Simulation summary

- La3FeAl3Si2 (space group P-62m): r2SCAN ⟨V_Bader⟩(La) 22.4 Å^3, ⟨V_Bader⟩(Fe) 21.5 Å^3, ⟨V_Bader⟩(Al) 17.4 Å^3, ⟨V_Bader⟩(Si) 28.7 Å^3
- K₂PaNpSe₄ (potassium protactinium neptunium selenide) (space group P2/m): r²SCAN+rVV10 volume per atom 30 Å3/atom